DFT results

Within HISS, a (010) surface slab of Nb₃MoRu₂ (approximately 13 Å thick, {110} in cubic notation) is found to have a density of states within about 0.2 eV of the Fermi level of 0.477 states/eV per atom.

Within rigid-ion Morse (force field), Zn₂SnGeO₆ [R3, No. 146] is found to have a bulk modulus of 210 GPa.